formula; space group; case; functional; remark; result
Ba2S2Se2Ta (100); I4/mmm; t_film = 11.9 Å; r2SCAN+SOC; -; electronic DOS in a window of about ±0.2 eV centered on the Fermi energy 0.393 states/eV per atom
Ni2Si2TaTi (010); Amm2; t_film = 5.9 Å; PBEsol; -; electronic DOS in a window of about ±0.2 eV centered on the Fermi energy 0.951 states/eV per atom
Ag3Mg4Rh2; P-3m1; -; LDA; -; electronic DOS in a window of about ±0.2 eV centered on the Fermi energy 0.317 states/eV per atom
SrNi2Si; Pmmn; -; HSE06; -; electronic DOS in a window of about ±0.2 eV centered on the Fermi energy 0.253 states/eV per atom
GaNiPtRh; F-43m; -; HSE06; doubtful: the cells may be in different spin or electronic states, so their differences needn't come from the stated change; "electronic DOS in a window of about ±0.2 eV centered on the Fermi energy 0.655 states/eV per atom; spin polarisation near the Fermi level -82.76 %; largest on-site spin moment 1.118 μ_B"
InPd2Pu2 (100); P4/mbm; t_film = 11.1 Å; LDA; not the ground state; "electronic DOS in a window of about ±0.2 eV centered on the Fermi energy 3.752 states/eV per atom; spin polarisation near the Fermi level 83.01 %; largest on-site spin moment 5.048 μ_B"
Co2FeNi2Pt3; P4mm; -; PBEsol; -; "electronic DOS in a window of about ±0.2 eV centered on the Fermi energy 1.248 states/eV per atom; spin polarisation near the Fermi level -54.34 %; modulus of rigidity (Hill average) 91.06 GPa; polycrystalline Young's modulus (Hill) 242.8 GPa; elastic modulus C11 400.5 GPa; elastic modulus C12 125.6 GPa"
BaBi2Sn; Cmcm; -; PBEsol; doubtful; electronic DOS in a window of about ±0.2 eV centered on the Fermi energy 0.419 states/eV per atom